Task: estimate the r2SCAN+rVV10 result for Cd₈Te₇S (F-43m).
Answer: magnetic moment 0.00 μB per atom